Crystal, Space group, Case, Theory, Result
ZrTi2N2O, I4mm, +1% biaxial strain in the (100) plane, DFT-PBEsol, unit-cell edge length c 13.07 Å; crystal density 6.125 g/cc; nearest-neighbor distance averaged over all atoms 2.110 Å; shortest O–neighbor distance in the first coordination shell 2.152 Å; largest O–ligand distance in the first coordination shell 2.301 Å; ε_zz (z normal to the (100) plane) -0.809 %
Sr2ZrSnO6, "Amm2, #38", -, MACE-MPA-0 (machine-learned potential), lowest optical phonon frequency at Γ (imaginary shown as negative) 26.60 cm-1
WMoN2, P3m1, -, PET-OMAD-S (machine-learned potential), G_H 64.07 GPa; isotropic Young's modulus in the Voigt–Reuss–Hill (VRH) scheme 178.3 GPa; single-crystal elastic constant C11 306.9 GPa; single-crystal elastic constant C12 198.2 GPa; single-crystal elastic constant C13 256.0 GPa; single-crystal elastic constant C33 618.5 GPa
MgSn5O6, P4mm, "+1.5% biaxial strain in the (001) plane, other dimensions held", PBE+D3(BJ), orientationally averaged effective hole mass (harmonic average) 1.460 m₀; E_strain 3.874 meV per atom; direction-averaged in-plane stress σ_ip (positive for tension) 2.576 GPa